| formula | space group | system | method | remark | result |
|---|---|---|---|---|---|
| β-Si3N4 | P63/m | O on N's site next to a vacancy of N, charge +1, spin 1/2, on the N site with 3 Si at a mean 1.73 Å and the N site with 3 Si at a mean 1.74 Å, about Cs symmetry, nucleus: N with 3 Si at 1.71 to 1.73 Å, 2.79 Å from the atom with the most spin | r2SCAN on HSE06 geometries | this charge is never the stable one | ¹⁴N NQCC -1.60 MHz; local spin population from Voronoi analysis 0.129 electrons |
| the gas-phase reaction Ru(C2H5)Cp(CO)2 + SiH(OSiH3)3 → RuHCp(CO)2 + Si(OSiH3)3(CH2CH3) | - | second reactant: a molecular model of a hydride; surface modeled: silica | ωB97M-V//ωB97X-D3(BJ) | not checked against measurements; DFT didn't confirm the whole path; part of the path wasn't followed, so the barrier may be higher | ΔH‡(298 K) from separated reactants on the singlet surface 179.6 kJ/mol |